Simulation summary

With DFT-PBEsol, we obtain for YRu2GeP in I4mm (remark: doubtful: it relaxed to a cell whose proportions differ from the given one's by over 8%) a density of states within about 0.4 eV of the Fermi level of 0.392 states/eV per atom.

Calculations on In3 Ni3 Rh3 Sc2 Y1 in Imm2 with r²SCAN+rVV10 yield a density of states within about 0.4 eV of the Fermi level of 0.625 states/eV per atom.

Calculations on Nb1 Si1 W1 in Pnma (at the lattice parameters of HfWSi) with DFT (r2SCAN) yield a density of states within about 0.4 eV of the Fermi level of 0.617 states/eV per atom.

Calculations on Co4 Ru1 Si4 W1 in Cmmm with DFT (LDA) yield a density of states within about 0.4 eV of the Fermi level of 0.910 states/eV per atom.